DFT results

compound; symmetry; functional; remark; result
Ti2NiAl; P4/mmm; r2SCAN meta-GGA; -; net spin moment 0.0 μ_B/atom
LaScCu3; Cmcm; r2SCAN meta-GGA; metallic, and in good metals electrons carry most of the heat; "bulk/shear modulus ratio 4.48; P-wave velocity V_P 3.93 km s⁻¹; S-wave velocity V_S 1.63 km s⁻¹; mean sound velocity v_m 1.85 km s⁻¹; θ_D 205 K; glass limit of κ_lat 0.56 W m⁻¹ K⁻¹"
Sr3LaSb3; Cc; r²SCAN+rVV10; -; "5d-projected electron count per La site in the occupied bands 2.0; 4f-projected electron count per La site in the occupied bands 0.2; centroid of the occupied La 4f PDOS (E_VBM = 0) -1.04 eV; 5s-projected electron count per Sb site in the occupied bands 1.7; centroid of the occupied Sb 5s PDOS (E_VBM = 0) -8.37 eV; 5p-projected electron count per Sb site in the occupied bands 4.6"
Ta2MoCr; P4/mmm; r2SCAN meta-GGA; -; mean imaginary part of the interband dielectric function from 800 to 2500 nm 39
LaIrSi2; R-3m; r2SCAN meta-GGA; -; "PDOS(E_F) of lanthanum 5d orbitals per eV per atom of La 0.44; PDOS(E_F) of lanthanum 4f orbitals per eV per atom of La 0.077; PDOS(E_F) of iridium 5d orbitals per eV per atom of Ir 0.34; PDOS(E_F) of silicon 3p orbitals per eV per atom of Si 0.25"
C8H6Br4; P-1; r²SCAN+rVV10; -; "single-crystal elastic constant C11 15.3 GPa; single-crystal elastic constant C12 7.0 GPa; single-crystal elastic constant C13 6.9 GPa; single-crystal elastic constant C22 19.3 GPa; single-crystal elastic constant C23 9.3 GPa; single-crystal elastic constant C33 23.6 GPa"
Ag4HfTe4; I-42m; r²SCAN+rVV10 shifted to the HSE06 gap; -; "n_⊥c (λ = 589 nm) 3.19; n_c(589 nm) 3.21"
HfPdIn; P-62m; r2SCAN meta-GGA; -; "single-crystal elastic constant C11 224 GPa; single-crystal elastic constant C12 103 GPa; single-crystal elastic constant C13 119 GPa; single-crystal elastic constant C33 155 GPa; single-crystal elastic constant C44 85.4 GPa"